Computed values

alpha-Cr by GGA-PBEsol -> elastic constant C44 106.0 GPa, Poisson's ratio (Hill) 0.296, vL (polycrystal) 7.734 km s⁻¹, isotropic aggregate VS 4.164 km s⁻¹, elastic Debye temperature θD 620.1 K; vs measured: C44 = 99 GPa (bcc, 298 K), Poisson's ratio = 0.21 (bcc), longitudinal speed of sound = 6.608 km/s (293 K), transverse speed of sound = 4.03 km/s (polycrystal, 293 K), Debye temperature = 630 K (calorimetric, low-temperature limit)